Computed values

1. cubic Pb<sub>3</sub>SnPt<sub>4</sub>Ti<sub>4</sub> (space group P-43m, cubic): MACE-MPA-0 (machine-learned potential) B<sub>0</sub> 118 GPa